First-principles data

crystal, symmetry, method, Fröhlich scattering fraction for electrons in the impurity-free crystal at 300 K [%], AMSET peak σS² along the most favourable axis divided by σS² along the least favourable axis at equal n-type doping and 300 K, "n-type PF_max at 300 K (AMSET, best axis) [μW/(cm K²)]", AMSET n-type conductivity at 300 K for n = 10¹⁹ cm⁻³ [S/cm], "μ_e (n = 10¹⁹ cm⁻³, 300 K, AMSET) [cm2/V·s]"
Cd3Se2S, Cc, "AMSET without the carriers' screening of phonons (r²SCAN's bands fitted to HSE06's, with spin-orbit coupling)", 94, 1.0, 2.5, 299, 187
CsLaZnTe3, Cmcm, "AMSET without the carriers' screening of phonons (r²SCAN's bands fitted to HSE06's, with spin-orbit coupling)", 99, 101.2, 8.6, 21, 13
BiInTe, Pnma, "AMSET without the carriers' screening of phonons (r²SCAN's bands fitted to HSE06's, with spin-orbit coupling)", 91, 8.2, 26.6, 439, 274
CaGeTe2, Pm, "AMSET without the carriers' screening of phonons (r²SCAN's bands fitted to HSE06's, with spin-orbit coupling)", 86, 2.8, 10.3, 130, 81
Ta2Se9, P-1, "AMSET without the carriers' screening of phonons (r²SCAN's bands fitted to HSE06's, with spin-orbit coupling)", 89, 21.2, 20.1, 17, 10
Mg4Te3Se, P-4m2, "AMSET without the carriers' screening of phonons (r²SCAN's bands fitted to HSE06's, with spin-orbit coupling)", 94, 1.0, 2.2, 136, 85
Ag2CdSiTe4, I-42m, "AMSET without the carriers' screening of phonons (r²SCAN's bands fitted to HSE06's, with spin-orbit coupling)", 96, 1.1, 4.9, 550, 343
Cu2GaAlSe4, I-4, "AMSET without the carriers' screening of phonons (r²SCAN's bands fitted to HSE06's, with spin-orbit coupling)", 95, 1.0, 5.0, 468, 292